Computed values

Compound & Case & Functional & Remark & Result \\
\hline
gaseous WF2(OH) & name: difluoro(hydroxo)tungsten & B2GP-PLYP-D3(BJ)//ωB97X-D3(BJ) & not checked against measurements; a ground state's spin is unsure; spin-contaminated & vertical electron affinity EA_v 1.02 eV \\
gaseous WS & name: tungsten monosulfide & B2GP-PLYP-D3(BJ)//ωB97X-D3(BJ) & not checked against measurements; a ground state's spin is unsure; spin-contaminated & vertical electron affinity EA_v 1.28 eV; EA (adiabatic) 1.39 eV; VDE of the anion 1.55 eV \\
gaseous TiBr & name: titanium monobromide & r2SCAN-D4//ωB97X-D3(BJ) & not checked against measurements & vertical electron affinity EA_v 0.91 eV; EA (adiabatic) 0.93 eV; VDE of the anion 1.01 eV \\
gaseous Mo(NtBu)2H & name: bis(tert-butylimido)hydridomolybdenum & ωB97M-V//ωB97X-D3(BJ) & not checked against measurements; spin-contaminated; lacks the spin-orbit correction & vertical electron affinity EA_v 0.89 eV \\
gaseous CrI2 & name: chromium diiodide & CCSD(T)//ωB97X-D3(BJ) & not checked against measurements; probably a little low, as the bonds to iodine come out too short & vertical electron affinity EA_v 2.62 eV; VDE of the anion 3.04 eV \\
gaseous PtS & name: platinum monosulfide & ωB97M-V//ωB97X-D3(BJ) & not checked against measurements; includes a large, rough spin-orbit shift & vertical electron affinity EA_v 2.10 eV; EA (adiabatic) 2.13 eV; VDE of the anion 2.18 eV \\
gaseous Co(C2Me2)(CO)(NO) & name: (2-butyne)(carbonyl)(nitrosyl)cobalt & B2GP-PLYP-D3(BJ)//ωB97X-D3(BJ) & not checked against measurements; the double hybrid and the other functionals disagree; spin-contaminated; an electronic state is unsure & vertical electron affinity EA_v -0.54 eV \\
gaseous RuF4 & name: ruthenium tetrafluoride & CCSD(T)//ωB97X-D3(BJ) & not checked against measurements & vertical electron affinity EA_v 4.10 eV; EA (adiabatic) 4.50 eV; VDE of the anion 4.64 eV \\
gaseous Co(NH2)2 & name: diamidocobalt & B2GP-PLYP-D3(BJ)//ωB97X-D3(BJ) & not checked against measurements; spin-contaminated; not a one-electron transition, so may not be a spectrum's first strong band & vertical electron affinity EA_v 0.50 eV \\
gaseous ZnI2 & name: zinc diiodide & B2GP-PLYP-D3(BJ)//ωB97X-D3(BJ) & not checked against measurements; probably a little low, as the bonds to iodine come out too short & vertical electron affinity EA_v 0.38 eV; VDE of the anion 2.26 eV \\
gaseous W(NtBu)2 & name: bis(tert-butylimido)tungsten & B2GP-PLYP-D3(BJ)//ωB97X-D3(BJ) & not checked against measurements & vertical electron affinity EA_v 0.93 eV; EA (adiabatic) 1.14 eV; VDE of the anion 1.36 eV \\
gaseous VO(OMe)2 & name: dimethoxooxovanadium & ωB97M-V//ωB97X-D3(BJ) & not checked against measurements & vertical electron affinity EA_v 0.82 eV; EA (adiabatic) 1.28 eV; VDE of the anion 1.88 eV \\
gaseous BHCl & name: chlorohydridoboron & CCSD(T)//ωB97X-D3(BJ) & not checked against measurements; spin-contaminated & vertical electron affinity EA_v 0.17 eV \\
gaseous Zr(OtBu)2 & name: bis(tert-butoxo)zirconium & B2GP-PLYP-D3(BJ)//ωB97X-D3(BJ) & not checked against measurements; spin-contaminated & vertical electron affinity EA_v 0.18 eV \\
gaseous FeF(CO)2 & name: dicarbonylfluoroiron & ωB97M-V//ωB97X-D3(BJ) & not checked against measurements; a ground state's spin is unsure; spin-contaminated & vertical electron affinity EA_v 1.27 eV \\
gaseous CuCl(vtms) & name: chloro(vinyltrimethylsilane)copper & PBE0-D3(BJ)//ωB97X-D3(BJ) & not checked against measurements & vertical electron affinity EA_v 0.31 eV; EA (adiabatic) 0.78 eV; VDE of the anion 1.17 eV \\
gaseous SiOCl2 & name: dichlorooxosilicon & ωB97M-V//ωB97X-D3(BJ) & not checked against measurements & vertical electron affinity EA_v 0.30 eV; EA (adiabatic) 1.75 eV; VDE of the anion 3.03 eV \\
gaseous CoF(OH) & name: fluoro(hydroxo)cobalt & B2GP-PLYP-D3(BJ)//ωB97X-D3(BJ) & not checked against measurements; an electronic state is unsure; spin-contaminated & vertical electron affinity EA_v 1.32 eV; EA (adiabatic) 1.42 eV \\
gaseous CoClBr2 & name: dibromochlorocobalt & r2SCAN-D4//ωB97X-D3(BJ) & not checked against measurements; not a one-electron transition, so may not be a spectrum's first strong band & vertical electron affinity EA_v 3.52 eV; VDE of the anion 4.06 eV \\
gaseous RuO3F & name: fluorotrioxoruthenium & B2GP-PLYP-D3(BJ)//ωB97X-D3(BJ) & not checked against measurements & vertical electron affinity EA_v 2.89 eV; EA (adiabatic) 3.49 eV \\
gaseous Si(O)HBr & name: bromohydridooxosilicon & ωB97M-V//ωB97X-D3(BJ) & not checked against measurements & vertical electron affinity EA_v 0.15 eV; EA (adiabatic) 1.34 eV; VDE of the anion 2.45 eV \\
gaseous TaO2I & name: iododioxotantalum & r2SCAN-D4//ωB97X-D3(BJ) & not checked against measurements; probably a little low, as the bonds to iodine come out too short & vertical electron affinity EA_v 2.62 eV; VDE of the anion 2.99 eV \\
gaseous BiI2 & name: bismuth diiodide & PBE0-D3(BJ)//ωB97X-D3(BJ) & not checked against measurements; probably a little low, as the bonds to iodine come out too short & vertical electron affinity EA_v 2.07 eV; VDE of the anion 3.35 eV \\
gaseous InI3 & name: indium triiodide & r2SCAN-D4//ωB97X-D3(BJ) & not checked against measurements; probably a little low, as the bonds to iodine come out too short & vertical electron affinity EA_v 1.29 eV; VDE of the anion 3.10 eV \\
gaseous Ru(allyl)I(CO) & name: (allyl)(carbonyl)iodoruthenium & r2SCAN-D4//ωB97X-D3(BJ) & not checked against measurements; probably a little low, as the bonds to iodine come out too short & vertical electron affinity EA_v 0.92 eV; VDE of the anion 2.80 eV \\
gaseous MoMeCl & name: chloro(methyl)molybdenum & CCSD(T)//ωB97X-D3(BJ) & not checked against measurements; spin-contaminated & vertical electron affinity EA_v 0.88 eV \\
gaseous IrS2 & name: iridium disulfide & CCSD(T)//ωB97X-D3(BJ) & not checked against measurements; lacks the spin-orbit correction & vertical electron affinity EA_v 2.77 eV \\
gaseous MnI2 & name: manganese diiodide & r2SCAN-D4//ωB97X-D3(BJ) & not checked against measurements; probably a little low, as the bonds to iodine come out too short & vertical electron affinity EA_v 1.47 eV; VDE of the anion 1.50 eV \\
gaseous SiOClBr & name: bromochlorooxosilicon & CCSD(T)//ωB97X-D3(BJ) & not checked against measurements & vertical electron affinity EA_v 0.46 eV; EA (adiabatic) 1.87 eV; VDE of the anion 3.06 eV \\
gaseous TiF(NH2) & name: amidofluorotitanium & B2GP-PLYP-D3(BJ)//ωB97X-D3(BJ) & not checked against measurements; spin-contaminated & vertical electron affinity EA_v 0.49 eV; EA (adiabatic) 0.55 eV; VDE of the anion 0.56 eV \\
gaseous WO2I2 & name: diiododioxotungsten & PBE0-D3(BJ)//ωB97X-D3(BJ) & not checked against measurements; probably a little low, as the bonds to iodine come out too short & vertical electron affinity EA_v 1.98 eV; VDE of the anion 2.81 eV \\
gaseous TiI4 & name: titanium tetraiodide & r2SCAN-D4//ωB97X-D3(BJ) & not checked against measurements; probably a little low, as the bonds to iodine come out too short & vertical electron affinity EA_v 2.26 eV; VDE of the anion 2.77 eV \\